Simulation summary

* amorphous SiO$_{2}$ with 4.1 OH/nm², reaction O-SiH(NMe2)2* → O-SiH2(NMe2)* + MeN=CH2 (β-hydride elimination; following O-H* + SiH(NMe2)3 → O-SiH(NMe2)2* + HNMe2; the grafted Si is bonded to one O of the surface), 1.45 nm² cell: rev-vdW-DF2//r2SCAN+rVV10 (remark: not checked against measurements; one patch of a glass that a learned potential made) barrier height 2.91 eV, reverse activation barrier measured from the adsorbed final state 1.46 eV
* amorphous HfO$_{2}$ with 6.7 OH/nm², reaction O-H* + MoO2Cl2 → O-MoO2Cl* + HCl, 1.19 nm² cell: HSE06-D3(BJ)//r2SCAN+rVV10 (remark: r2SCAN+rVV10 missed its lab check on barriers; a lower path may exist; one patch of a glass that a learned potential made) E$_{a}$ from the adsorbed state 0.72 eV, apparent barrier (transition state vs. separated reactants) -1.15 eV
* adsorbate-free Ge(001)-(2×1), reaction Ga (adatom) + Ge (top layer) → Ga (top layer) + Ge (adatom) (an adatom's exchange into the top layer), 2.56 nm² cell: rev-vdW-DF2//r2SCAN+rVV10 (remark: not checked against measurements) barrier height 0.70 eV, reverse barrier 0.33 eV
* TiN (100), bare, reaction Ru(EtCp)(dmpd) → C14H19Ru* + H* (by C-H scission, on the surface's metal atoms; Ru(EtCp)(dmpd) = (2,4-dimethylpentadienyl)(ethylcyclopentadienyl)ruthenium), 1.16 nm² cell: RPBE//r2SCAN+rVV10 (remark: r2SCAN+rVV10 missed its lab check on barriers; its electronic state is in doubt) E$_{a}$ from the adsorbed state 1.87 eV, apparent barrier (transition state vs. separated reactants) 2.44 eV
* amorphous WO3 with 4.1 OH per nm² (a model of tungsten's native oxide), reaction O-H* + Hf(NMe2)4 → O-Hf(NMe2)3* + HNMe2 (Hf(NMe2)4 = tetrakis(dimethylamido)hafnium) at a full inhibitor layer of trimethoxy(propyl)silane (bound by Si(nPr)(OMe)3 + H* → SiC5H13O2* + CH4O; 2.0 per nm²), 1.46 nm² cell: optB88-vdW//r2SCAN+rVV10 (remark: not checked against measurements; from a constrained structure, not a true saddle; its electronic state is in doubt; one patch of a glass that a learned potential made) E$_{a}$ from the adsorbed state 1.15 eV
* clean Mo(110) surface, reaction SiH3(NiPr2) → SiH3* + NiPr2* (SiH3(NiPr2) = (diisopropylamino)silane), 1.12 nm² cell: optB88-vdW//r2SCAN+rVV10 (remark: r2SCAN+rVV10 missed its lab check on barriers) E$_{a}$ from the adsorbed state 0.56 eV, apparent barrier (transition state vs. separated reactants) -2.22 eV
* β-Si$_{3}$N$_{4}$(0001) terminated with 6.0 NH$_{2}$/nm² and 6.0 NH/nm², etch step (*N)Si(OH)3 + HCOOH(g) → *NH + Si(OCHO)(OH)3(g) (HCOOH breaking the last Si-N back bond; once the site has reacted with 2 H2O), 1.50 nm² cell: r2SCAN+rVV10 (remark: this method missed its lab check on barriers) intrinsic activation energy (relative to the adsorbed reactant) 1.61 eV, energy of the transition state relative to the isolated reactants 0.67 eV, reverse reaction barrier with the products still adsorbed 1.89 eV
* otherwise H-covered 2×1 Si(001) under an in-plane strain of +3.0%, reaction Cl* + H* → HCl(g) (recombinative desorption) at the two atoms of one dimer (Si-Cl and Si-H), 2.51 nm² cell: r2SCAN+rVV10 (remark: this method missed its lab check on barriers; no saddle was found) barrier height 3.02 eV
* clean Pt(111) surface, reaction Mo(cht)(CO)3 → Mo(cht)(CO)2* + CO* (Mo(cht)(CO)3 = tricarbonyl(cycloheptatriene)molybdenum), 1.07 nm² cell: r2SCAN+rVV10 (remark: this method missed its lab check on barriers; a lower, reacted state exists; crowded by its periodic images; its electronic state is in doubt; the adsorbed molecule has a nearly broken bond) E$_{a}$ from the adsorbed state 0.61 eV
* organosilicate glass (SiCOH) with CH3/Si = 1/3 (Si$_{30}$C$_{10}$O$_{55}$H$_{30}$ model), reaction Si-O + H2O → Si-OH + H-O of one molecule with one Si-O bond, at the bond with the lowest transition state found: PBE0-D3(BJ) on r2SCAN+rVV10 geometries (remark: barely checked against measurements; the glass is a bond-switching model; probably about 0.2 eV too low, to judge by coupled cluster on molecules) transition-state energy above the molecule's lowest state beside the bond 0.97 eV
* bare Rh(111), reaction Cl* + H* → HCl (ligand's removal by adsorbed hydrogen; following HCl → Cl* + H*), 0.99 nm² cell: r2SCAN+rVV10 (remark: not checked against measurements; r2SCAN+rVV10's magnetism here may be an artefact) barrier height 1.69 eV, backward barrier from an intermediate 0.05 eV, overall activation energy, largest rise from any state to a later one, with desorption included 2.12 eV
* F-terminated m-ZrO$_{2}$($\bar{1}$11) (18.0 F nm⁻²), ligand transfer F* + SiCl2(CH3)2 → Cl* + SiFCl(CH3)2, which hands Cl to a top Zr atom (originally bonded to 5 F and 3 O), 1.33 nm² cell: ωB97M-V//r2SCAN+rVV10 (remark: r2SCAN+rVV10 missed its lab check on barriers; the starting site has a lower form; the surface is metastable, as it has a lower form) intrinsic activation energy (relative to the adsorbed reactant) 1.11 eV, energy of the transition state relative to the isolated reactants 0.50 eV, reverse reaction barrier with the products still adsorbed 1.07 eV
* hydroxylated bixbyite Y2O3(111), with 3.1 bridging OH per nm², reaction O-H* + HfCl4 → O-HfCl3* + HCl (first ligand exchange), 1.94 nm² cell: r2SCAN+rVV10 (remark: this method missed its lab check on barriers; a barrierless path may exist; a lower path may exist; the saddle may be that of another motion) activation barrier from the adsorbed state 1.60 eV, apparent activation energy (TS relative to the separated reactants) -2.05 eV
* amorphous Si$_{2}$N$_{2}$O surface terminated with 1.7 NH$_{2}$, 3.4 OH and 3.4 NH groups per nm², reaction N-H* + SiH3Me → N-SiH2Me* + H2 (SiH3Me = methylsilane), 1.18 nm² cell: optB88-vdW//r2SCAN+rVV10 (remark: r2SCAN+rVV10 missed its lab check on barriers; its edge-sharing tetrahedra may be unusually reactive; one patch of a glass that a learned potential made; the slab has a lower form) E$_{a}$ from the adsorbed state 1.54 eV, apparent barrier (transition state vs. separated reactants) 1.05 eV
* hydroxylated hexagonal La2O3(0001), with 10.0 OH per nm², reaction O-H* + AlMe2(OiPr) → O-AlMe(OiPr)* + CH4 (first ligand exchange), 1.20 nm² cell: HSE06-D3(BJ)//r2SCAN+rVV10 (remark: r2SCAN+rVV10 missed its lab check on barriers; a higher saddle may lie on the way) activation barrier from the adsorbed state 0.89 eV, apparent activation energy (TS relative to the separated reactants) -2.24 eV, reverse activation barrier measured from the adsorbed final state 1.74 eV
* Si0.5Ge0.5(100)-(2×1), with one H on each dimer atom, etch step (*Ge)2SiF2 + HF(g) → (*Ge)SiF3 + *GeH (HF breaking the Si-Ge back bond; once the site has reacted with 1 HF), at a site where one Si atom starts bonded to F at 1.60, F at 1.60, Ge at 2.37, Ge at 2.37 Å, 1.22 nm² cell: rev-vdW-DF2//r2SCAN+rVV10 (remark: r2SCAN+rVV10 missed its lab check on barriers; a lower path may exist; one random arrangement of the alloy) intrinsic activation energy (relative to the adsorbed reactant) 1.35 eV, energy of the transition state relative to the isolated reactants 1.12 eV, reverse barrier 2.09 eV
* clean Ru(0001) surface, reaction Ti(NMe2)4 → C8H23N4Ti* + H* (by C-H scission; Ti(NMe2)4 = tetrakis(dimethylamido)titanium), 1.01 nm² cell: optB88-vdW//r2SCAN+rVV10 (remark: r2SCAN+rVV10 missed its lab check on barriers; crowded by its periodic images) E$_{a}$ from the adsorbed state 0.45 eV, apparent barrier (transition state vs. separated reactants) -2.53 eV
* Al$_{2}$O$_{3}$ glass, reaction Al-O + NH3 → Al-NH2 + H-O of one molecule with one Al-O bond, at one 1.88 Å bond picked for a low transition state, with the attacked Al bonded to 5 O, and the leaving O to 3 Al at angles of 94° and 131° to the bond: r2SCAN on r2SCAN+rVV10 geometries (remark: barely checked against measurements; a learned potential made the glass; other bonds change too; probably about 0.2 eV too low, to judge by coupled cluster on molecules; the search is unsure in glasses with a metal; includes the molecule's move from another atom, where it may react more easily; the attacked bond doesn't fully break) transition-state energy above the molecule's lowest state beside the bond 1.21 eV
* clean Co(0001) surface, reaction TiCl4 → TiCl3* + Cl*, 0.84 nm² cell: rev-vdW-DF2//r2SCAN+rVV10 (remark: r2SCAN+rVV10 missed its lab check on barriers) E$_{a}$ from the adsorbed state 0.24 eV, apparent barrier (transition state vs. separated reactants) -2.12 eV
* otherwise clean Ge(001)-2×1 in which one As atom replaces the first atom's dimer partner, reaction Cl* + H* → HCl(g) (recombinative desorption) at neighbouring atoms of two dimers in one row (Ge-Cl and Ge-H), 2.56 nm² cell: rev-vdW-DF2//r2SCAN+rVV10 (remark: r2SCAN+rVV10 missed its lab check on barriers; no saddle was found) barrier height 1.67 eV
* hydroxylated rutile SnO$_{2}$(110) at terminal and bridging OH coverages of 4.7 and 4.7 per nm², reaction O-H* + SnCl4 → O-SnCl3* + HCl (first ligand exchange), 1.29 nm² cell: HSE06-D3(BJ)//r2SCAN+rVV10 (remark: r2SCAN+rVV10 missed its lab check on barriers; a higher saddle may lie on the way; no saddle was found; sensitive to the slab's thickness) activation barrier from the adsorbed state 1.19 eV, overall activation energy, largest rise from any state to a later one, with desorption included 1.19 eV
* 5-fold site of α-AlF$_{3}$(01$\bar{1}$2), ligand transfer F* + GaCl3 → Cl* + GaFCl2, which hands Cl to a top Al atom (originally bonded to 5 F), 1.92 nm² cell: RPBE//r2SCAN+rVV10 (remark: r2SCAN+rVV10 missed its lab check on barriers; no saddle was found; the ligand ends on another atom) intrinsic activation energy (relative to the adsorbed reactant) 0.87 eV
* otherwise hydrogen-covered (0001) face of 4H-SiC with bilayer steps, reaction SiHCl(g) → SiHCl* (addition to dangling bonds; the Si atom bridges the two sites) at two neighbouring atoms of a step's edge (bare C and bare C), 2.62 nm² cell: ωB97M-V//r2SCAN+rVV10 (remark: r2SCAN+rVV10 missed its lab check on barriers; a spin crossing wasn't calculated) activation barrier from the adsorbed state 0.09 eV, apparent activation energy (TS relative to the separated reactants) -3.33 eV, reverse barrier 0.37 eV
* GaF$_{3}$(01$\bar{1}$2) (5-fold-coordinated site), ligand transfer F* + TiCl4 → Cl* + TiFCl3, which hands Cl to a top Ga atom (originally bonded to 5 F), 2.01 nm² cell: RPBE//r2SCAN+rVV10 (remark: r2SCAN+rVV10 missed its lab check on barriers; no saddle was found; the ligand ends on another atom) intrinsic activation energy (relative to the adsorbed reactant) -0.59 eV, overall energy barrier, desorption included (largest energy rise from any state to any later state) 0.41 eV
* clean Si(001)-2×1 at an in-plane strain of −3.0%, reaction Sb (second layer) + Si (top layer) → Sb (top layer) + Si (second layer) (direct exchange between the top two layers; the two bonded atoms swap places directly, with no adatom or vacancy to help), 2.22 nm² cell: rev-vdW-DF2//r2SCAN+rVV10 (remark: not checked against measurements) barrier height 0.35 eV, reverse barrier 1.60 eV, overall activation energy, largest rise from any state to a later one 0.40 eV
* GaAs(110) with full OH coverage of the surface Ga sites and full H coverage of the surface As sites (one per site), reaction O-H* + SiMe3(NMe2) → O-SiMe3* + HNMe2 (first ligand exchange), 1.35 nm² cell: r2SCAN+rVV10 (remark: this method missed its lab check on barriers) activation barrier from the adsorbed state 0.78 eV, apparent activation energy (TS relative to the separated reactants) 0.03 eV, reverse activation barrier measured from the adsorbed final state 1.47 eV, overall activation energy, largest rise from any state to a later one, with desorption included 0.78 eV
* otherwise clean Si$_{0.25}$Ge$_{0.75}$ (001) surface with its 2×1 reconstruction, reaction Cl* + H* → HCl(g) (recombinative desorption) at the two atoms of one dimer (Si-Cl and Si-H), 2.51 nm² cell: RPBE//r2SCAN+rVV10 (remark: r2SCAN+rVV10 missed its lab check on barriers; a lower path may exist; no saddle was found; one random arrangement of the alloy) barrier height 2.24 eV
* bare C54-TiSi2(001), etch step XeF2(g) → 2 F (each on 1 Ti) + Xe (on 1 Ti) (XeF2 breaking its Xe-F bond), 1.57 nm² cell: r2SCAN+rVV10 (remark: not checked against measurements; no saddle was found; the surface is metastable, as it has a lower form) energy barrier from the start of the reaction path 0.00 eV